{"compound": "Zn2AlO2N", "space_group": "Pca21", "method": "the study of doping limits (r2SCAN+rVV10, against HSE06's band edges)", "p-type Fermi level limit above E_v [eV]": 1.92, "n-type Fermi-level pinning position below the conduction band edge [eV]": 0.31}